First-principles data

| compound | space group | theory | remark | alloy formation enthalpy from the Cm parent compounds ScIn2Ga3N6 and ScIn2Al3N6 [meV/atom] |
|---|---|---|---|---|
| monoclinic ScIn2Al2GaN6 | Cm, no. 8 | PW91 | doubtful: it includes the strain energy of another functional's geometry | -5.397 |